Simulation summary

We ran DFT-PBEsol on Re3Ru in Imm2 (uniaxial strain ε = -1.2% along [001]) and found that its volume is 14.2 Å³ per atom.

We ran MACE-MPA-0 (machine-learned potential) on MnSn in C2/m and found that its volume is 18.7 Å³ per atom.

We ran SevenNet-0 (machine-learned potential) on Nb5Sn3C in P63/mcm and found that its volume is 18.0 Å³ per atom.

We ran DFT-PBEsol on MgNi2O4 in I41/a (ferromagnetic (001) planes stacked antiferromagnetically) and found that its volume is 9.8 Å³ per atom.